Computed values

* CaNiSb (space group I41md, tetragonal): DFT (PBE) volume per atom 23.0 Å³/atom
* indium (space group Fm-3m, cubic): LDA+SOC (remark: doubtful) mean Fermi speed 13.76 10⁵ m/s